DFT results

compound	system	method	remark	average ionization potential of the two surfaces [eV]	electron affinity referenced to the mean vacuum level of the two surfaces [eV]	calculated energy band gap (counting any surface states) [eV]
vacuum-separated Hf$_{0.5}$Zr$_{0.5}$O$_{2}$ (011) slab containing 10 cation layers and constructed from the monoclinic structure (space group P21/c)	Hf planes alternating with Zr planes, no capping or adsorbates	one-shot HSE06 on r²SCAN+rVV10 orbitals and geometries	not checked against measurements; the k-mesh can miss a band edge	7.04	1.65	5.39